B3PW91 run on SnSi3Ge4 (space group P-43m), -0.75% biaxial strain in the (111) plane finished: theoretical lowest direct band-gap energy E_dir = 1.399 eV
r2SCAN run on LiZnH2 (space group P4/mmm) finished: lattice constant a = 3.562 angstrom, c lattice constant = 2.859 angstrom, mass density = 3.402 g cm⁻³, mean nearest-neighbour (NN) spacing = 1.907 angstrom